DFT results

[HSE06] WSTe, Sb-on-Te substitution in a sheet, doped with 14.3% antimony (remark: doubtful): work function = 6.0 eV
[r2SCAN+rVV10] Bi3SbTe6 [Cm]: calculated direct gap Eg,dir = 0.336 eV